Calculated properties

Pb₃Se₂Cl₂ in C2/m, monoclinic / r²SCAN+rVV10 / nearest neighbours (Pb–Se): 2.86 Å / nearest neighbours (Pb–Cl): 2.88 Å
Pu2C2I in C2/c / r2SCAN / nearest neighbours (C–C): 1.37 Å / nearest neighbours (Pu–C): 2.31 Å / nearest neighbours (Pu–I): 3.33 Å
ScRh2Si in Cmcm / r2SCAN / nearest neighbours (Rh–Si): 2.43 Å / nearest neighbours (Sc–Rh): 2.79 Å
La₂RuRhP₂O₂ in P-4m2, tetragonal / r2SCAN / nearest neighbours (Rh–P): 2.34 Å / nearest neighbours (Ru–P): 2.34 Å / nearest neighbours (La–O): 2.36 Å
La2ScMg5 in I4/mmm / r2SCAN / nearest neighbours (Mg–Mg): 3.10 Å / nearest neighbours (Sc–Mg): 3.10 Å / nearest neighbours (La–Mg): 3.39 Å
Sr₂Ag₂Ge in C2/c, monoclinic / r2SCAN / nearest neighbours (Ag–Ge): 2.82 Å / nearest neighbours (Sr–Ag): 3.19 Å
YCr4Cm3O12 in Pm / r²SCAN+U / nearest neighbours (Cr–O): 1.97 Å / nearest neighbours (Y–O): 2.26 Å / nearest neighbours (Cm–O): 2.31 Å
Tl6SeI4 in P4/mnc / r²SCAN+rVV10 / nearest neighbours (Tl–Se): 2.97 Å / nearest neighbours (Tl–I): 3.46 Å
Sr₃Al₂ZrO₈ in P-3m1, trigonal / r2SCAN / nearest neighbours (Al–O): 1.69 Å / nearest neighbours (Zr–O): 2.08 Å / nearest neighbours (Sr–O): 2.24 Å
Ga(SH)S in Pna21 / r2SCAN / nearest neighbours (H–S): 1.36 Å / nearest neighbours (Ga–S): 2.22 Å
FeRh₅Zn₂B₂ in P4/mbm, tetragonal / r2SCAN / nearest neighbours (Rh–B): 2.12 Å / nearest neighbours (Fe–Rh): 2.53 Å / nearest neighbours (Zn–B): 2.57 Å
MnPd₃Ga₂ in P2/m, monoclinic / r2SCAN / nearest neighbours (Pd–Ga): 2.57 Å / nearest neighbours (Mn–Pd): 2.68 Å
Zn₂PbAs₂ in P-3m1, trigonal / r2SCAN / nearest neighbours (Zn–As): 2.54 Å / nearest neighbours (Pb–As): 3.11 Å
La₂CrNi₃As₄ in P-4m2, tetragonal / r2SCAN / nearest neighbours (Ni–As): 2.39 Å / nearest neighbours (Cr–As): 2.53 Å / nearest neighbours (La–As): 3.17 Å
MgTl₂Po₂ in Ibam, orthorhombic / r²SCAN+rVV10 / nearest neighbours (Mg–Po): 2.90 Å / nearest neighbours (Tl–Po): 3.36 Å
C₃₈H₁₂F₁₀N₄ in P-1, triclinic / r²SCAN+rVV10 / nearest neighbours (C–H): 1.07 Å / nearest neighbours (C–N): 1.31 Å / nearest neighbours (C–F): 1.33 Å / nearest neighbours (C–C): 1.35 Å
K2TiMo3O12 in R-3m / r2SCAN / nearest neighbours (Mo–O): 1.86 Å / nearest neighbours (Ti–O): 1.94 Å / nearest neighbours (K–O): 2.97 Å
ZrV4Mo in F-43m / r2SCAN / nearest neighbours (V–V): 2.52 Å / nearest neighbours (Zr–V): 2.96 Å / nearest neighbours (V–Mo): 2.97 Å
Pd₃Pt₄Cu₂ in C2/m, monoclinic / r2SCAN / nearest neighbours (Pd–Pd): 2.70 Å / nearest neighbours (Pt–Pt): 2.70 Å / nearest neighbours (Pd–Cu): 2.71 Å
MnFeRu₂ in P4/mmm, tetragonal / r2SCAN / nearest neighbours (Fe–Ru): 2.58 Å / nearest neighbours (Mn–Ru): 2.58 Å
Sc₅Ag in Cm, monoclinic / r2SCAN / nearest neighbours (Sc–Ag): 2.87 Å / nearest neighbours (Sc–Sc): 3.11 Å
ScWReO₈ in P3m1, trigonal / r²SCAN+rVV10 / nearest neighbours (Re–O): 1.70 Å / nearest neighbours (W–O): 1.73 Å / nearest neighbours (Sc–O): 2.00 Å
YAg₂Zn₉ in R-3m, rhombohedral / r2SCAN / nearest neighbours (Zn–Zn): 2.49 Å / nearest neighbours (Ag–Zn): 2.87 Å / nearest neighbours (Y–Zn): 2.98 Å
Ca₂ScAu₂ in P4/mbm, tetragonal / r2SCAN / nearest neighbours (Sc–Au): 2.90 Å / nearest neighbours (Ca–Au): 3.03 Å
LaMg₃As₃ in R-3, rhombohedral / r²SCAN+rVV10 / nearest neighbours (Mg–As): 2.63 Å / nearest neighbours (La–As): 3.06 Å
Sr2YbTaO6 in P21/c / r2SCAN / nearest neighbours (Ta–O): 1.99 Å / nearest neighbours (Yb–O): 2.20 Å / nearest neighbours (Sr–O): 2.52 Å
CaAu₂Al in R-3m, rhombohedral / r2SCAN / nearest neighbours (Au–Al): 2.64 Å / nearest neighbours (Ca–Au): 3.14 Å
Ti₃Nb₃Pt₂ in R32, rhombohedral / r2SCAN / nearest neighbours (Ti–Nb): 2.55 Å / nearest neighbours (Ti–Pt): 2.82 Å
TbNi₅Ge₃ in Pnma, orthorhombic / r2SCAN / nearest neighbours (Ni–Ge): 2.30 Å / nearest neighbours (Tb–Ge): 2.96 Å
Rb₂CuF₅ in P4/mmm, tetragonal / r2SCAN / nearest neighbours (Cu–F): 1.88 Å / nearest neighbours (Rb–F): 2.92 Å
HfNbInC in P-3m1, trigonal / r2SCAN / nearest neighbours (Nb–C): 2.21 Å / nearest neighbours (Hf–C): 2.25 Å / nearest neighbours (Nb–In): 3.05 Å
K₂HgNpS₄ in P2/m, monoclinic / r²SCAN+rVV10 / nearest neighbours (Hg–S): 2.71 Å / nearest neighbours (Np–S): 2.71 Å / nearest neighbours (K–S): 3.05 Å